DFT-r2SCAN run on Mo2CrB6P12(0001) slab (P-62m, no. 189), spin-unpolarized finished: WF = 5.57 eV
DFT-r2SCAN run on Mg3Hf2TiPt6(101) slab (I4/mmm, no. 139) finished: WF = 4.09 eV
DFT-r2SCAN run on Hf2CN(10-10) slab (P63/mmc, no. 194) finished: WF = 3.31 eV
DFT-r2SCAN run on ScTi4C4O(310) slab (I4/m, no. 87) finished: WF = 3.60 eV
DFT-r2SCAN run on Li2Hg(11-22) slab (P6222, no. 180) finished: WF = 3.27 eV
DFT-r2SCAN run on FeB-type MnB(110) slab finished: WF = 4.50 eV
r2SCAN+rVV10 run on YTiSi(001) slab (P4/nmm, no. 129) finished: WF = 2.93 eV
DFT-r2SCAN run on WMo2Re(311) slab (Fm-3m, no. 225) finished: WF = 4.06 eV
DFT-r2SCAN run on Mo4N2H(10-11) slab (P-3m1, no. 164) finished: WF = 4.48 eV
DFT-r2SCAN run on MgNb2Si2(201) slab (P4/mbm, no. 127) finished: WF = 4.33 eV
DFT-r2SCAN run on Sr3Hg2H4(102) slab (I4/mmm, no. 139) finished: WF = 2.73 eV
DFT-r2SCAN run on Zr8Tc(12-32) slab (R-3, no. 148) finished: WF = 3.33 eV
DFT-r2SCAN run on HfZrAl5Si (Pmma), (112) surface finished: WF = 4.10 eV
DFT-r2SCAN run on ScVCoB6(013) slab (Pmma, no. 51), spin-unpolarized finished: WF = 4.54 eV
DFT-r2SCAN run on Hf2AlSi2(110) slab (Immm, no. 71) finished: WF = 4.31 eV
DFT-r2SCAN run on Mg2PtGa(110) slab (F-43m, no. 216) finished: WF = 3.70 eV